Computed values

According to r2SCAN, Co<sub>2</sub>Au<sub>2</sub>GaSb (space group P-6m2) (remark: doubtful: it includes the strain energy of another functional's geometry) has a formation energy of 0.25 eV atom⁻¹. At the r2SCAN level, CdZrO<sub>3</sub> (space group R-3) shows a formation energy of -2.72 eV atom⁻¹.